DFT results

Crystal & Symmetry & Case & Theory & Result \\
\hline
Ag₃ScGa₂Se₆ & I4̄ & - & PBEsol & direction-averaged hole mass mh (harmonic mean) 1.660 m_0 \\
Li₃ReH₆ & Fm3̄m & - & r²SCAN & crystal density 4.026 g/cm³; mean NN distance 1.894 Å; a 7.058 Å; average first-shell bond length around the Li site 2.355 Å \\
IrRu₇ & Fm3̄m & - & SevenNet-0 (machine-learned potential) & bulk elastic modulus 281 GPa \\
PtAg₃Cu₄ & Pmm2 & under biaxial strain of -0.75% in the (010) plane & SevenNet-0 (machine-learned potential) & E_strain 0.583 meV per atom; ⟨σ∥⟩ (tension positive) -0.863 GPa \\